First-principles data

crystal  symmetry  theory  result
monoclinic O6P4S  P2_1/c  r²SCAN+D3(BJ)  cell volume per atom 16.0 A^3/atom
ScPtPd2  P4/mmm  DFT-r2SCAN  DOS within ~0.2 eV of E_F 0.677 states/eV per atom; mean carrier speed at the Fermi energy 3.980 10⁵ m/s; VRH shear modulus G 74.73 GPa; Young's modulus E in the Hill approximation 196.6 GPa; elastic stiffness constant C11 243.9 GPa; elastic stiffness constant C12 149.2 GPa